Crystal; Space group; System; Functional; Remark; Result
thallium titanium selenide TlTi5Se8; C2/m; -; r2SCAN meta-GGA; -; DOS near EF (about ±0.4 eV) 0.687 states/eV per atom
tantalum mononitride (TaN); P63/mmc; C substitutional on N, 1 in 18; r2SCAN meta-GGA; -; DOS near EF (about ±0.4 eV) 0.187 states/eV per atom
C40 TaSi2; P6222; Ga substituting for Si, 16.7% Ga; DFT (PBEsol); -; DOS near EF (about ±0.4 eV) 0.250 states/eV per atom
Ag6InSn; P4/mmm; neutral In-on-Ag antisite (next to 8 Ag and 4 In), 32-atom cell; DFT (PBE); doubtful; DOS near EF (about ±0.4 eV) 0.294 states/eV per atom
HfTiZrSe4Te2; Cm; -; r²SCAN+D3(BJ); -; "DOS near EF (about ±0.4 eV) 0.200 states/eV per atom; alloy formation enthalpy from the C2/m parent compounds Hf2ZrSe4Te2 and Ti2ZrSe4Te2 5.173 meV/atom"
Nb5SiC6; P31m; -; DFT (PBE); doubtful; DOS near EF (about ±0.4 eV) 0.393 states/eV per atom
Sn2S2SeTe; P3m1; -; PBEsol+D3(BJ); -; DOS near EF (about ±0.4 eV) 0.251 states/eV per atom
tantalum niobium sulfide Ta3NbS8; Pmm2; neutral missing Ta atom (site 1 of 3), 24-atom cell; optB88-vdW; -; DOS near EF (about ±0.4 eV) 0.592 states/eV per atom
Pt-Au compound PtAu; P4/mmm; -; RPBE; doubtful; DOS near EF (about ±0.4 eV) 0.765 states/eV per atom
Co-Cu-Al compound CoCuAl2; P4/mmm; Cd substitutional on Al, 1 in 16; r2SCAN meta-GGA; doubtful: the cells may be in different spin or electronic states, so their differences needn't come from the stated change; "DOS near EF (about ±0.4 eV) 0.305 states/eV per atom; spin polarisation of the electronic states near the Fermi level 1.47 %; cell spin magnetic moment 4.678 μB; highest spin moment of any atom 0.758 μB"
L12 Pt3Zn; -; Au substitutional on Pt, 1 in 24; LAK; -; DOS near EF (about ±0.4 eV) 0.764 states/eV per atom
lithium scandium tantalum sulfide LiScTaS4; P2/m; Cl substitutional on S (5-fold site), 25% Cl; DFT (PBE); -; DOS near EF (about ±0.4 eV) 0.380 states/eV per atom
Pd2Si; Fm-3m; -; DFT (PBEsol); doubtful: the average over energy may be far from the value at the Fermi level itself, and can even change the other way; DOS near EF (about ±0.4 eV) 0.442 states/eV per atom
A15 trichromium silicide; -; -; DFT-LDA; -; DOS near EF (about ±0.4 eV) 0.675 states/eV per atom
NiAs-type chromium monoantimonide(11-20) slab; -; 4.0 Å film; DFT (PBE); -; "DOS near EF (about ±0.4 eV) 0.510 states/eV per atom; spin polarisation of the electronic states near the Fermi level 65.62 %; highest spin moment of any atom 3.161 μB"
BaSrZrNbO6; F-43m; neutral Zr-on-Sr antisite defect, 40-atom cell; DFT (PBE); -; DOS near EF (about ±0.4 eV) 0.340 states/eV per atom
Fe-Co-Ni compound Fe3Co2Ni; Cmmm; neutral Fe-on-Co antisite defect, 24-atom cell; DFT (PBEsol); -; "DOS near EF (about ±0.4 eV) 0.901 states/eV per atom; spin polarisation of the electronic states near the Fermi level -63.14 %; cell spin magnetic moment 50.33 μB; highest spin moment of any atom 2.790 μB"
elemental iron (Fe); Cmcm; -; r2SCAN meta-GGA; doubtful; DOS near EF (about ±0.4 eV) 1.223 states/eV per atom
HfTiSi4; Amm2; neutral Hf vacancy, 30-atom cell; DFT (PBE); -; DOS near EF (about ±0.4 eV) 0.273 states/eV per atom
manganese diboride (MnB2); P6/mmm; neutral missing B atom, 24-atom cell; DFT (PBE); not the ground state; "DOS near EF (about ±0.4 eV) 0.400 states/eV per atom; spin polarisation of the electronic states near the Fermi level -1.97 %; cell spin magnetic moment 14.13 μB; highest spin moment of any atom 1.836 μB"
NbSi2; P3212; neutral Nb vacancy, 27-atom cell; RPBE; -; DOS near EF (about ±0.4 eV) 0.327 states/eV per atom
Hf3Se4Te2; P-3m1; Br substitutional on Te, 1 in 8; r²SCAN+rVV10; -; DOS near EF (about ±0.4 eV) 0.172 states/eV per atom
α-SnO; P4/nmm; under +0.5% of biaxial strain in the (001) plane; r2SCAN meta-GGA; -; DOS near EF (about ±0.4 eV) 0.027 states/eV per atom
Ta2Mo2CN3; P3m1; neutral missing Mo atom (site 2 of 2), 32-atom cell; DFT-LDA; -; DOS near EF (about ±0.4 eV) 0.390 states/eV per atom
NbMoSSe3; P3m1; Ta substitutional on Nb (next to 3 S and 3 Se), 16.7% Ta; GFN1-xTB (tight binding); doubtful: it relaxed to a cell whose proportions differ from the given one's by over 8%; DOS near EF (about ±0.4 eV) 0.509 states/eV per atom
Mn-Co-Ni compound MnCoNi6; P4/mmm; -; LDA (VWN); -; "DOS near EF (about ±0.4 eV) 1.292 states/eV per atom; spin polarisation of the electronic states near the Fermi level -36.89 %; highest spin moment of any atom 3.026 μB"
tantalum niobium carbide TaNbC2; Pmm2; O substitutional on C (next to 2 Nb and 4 Ta), 1 in 16; DFT (PBEsol); -; DOS near EF (about ±0.4 eV) 0.696 states/eV per atom
orthorhombic PtSi; Pnma; -; r²SCAN+rVV10; -; DOS near EF (about ±0.4 eV) 0.236 states/eV per atom
Pt3NiAl4; R3; Zn substituting for Ni, 1 in 4; DFT (PBE); -; DOS near EF (about ±0.4 eV) 0.151 states/eV per atom
Ta2NbSi6; C222; -; DFT-LDA; -; DOS near EF (about ±0.4 eV) 0.308 states/eV per atom
SiSn; R3m; As substitutional on Sn (next to 4 Sn), 1 in 16; DFT-LDA; -; DOS near EF (about ±0.4 eV) 0.159 states/eV per atom
R8 germanium; R-3; -; LAK; -; DOS near EF (about ±0.4 eV) 0.063 states/eV per atom